First-principles data

SiCl$_4$ on AlN(0001) carrying F at a 3:4 ratio to the top Al atoms, coverage 1.00 per nm², reacted: split into SiCl3 (on F) and Cl (on Al), 1 Si-Cl bond opened
functional: ωB97M-V//r2SCAN+rVV10
remark: not checked against measurements; the slab has an unscreened polarization field; other products may be lower
energy change on reactive adsorption of the gas-phase molecule (negative if exothermic): -1.70 eV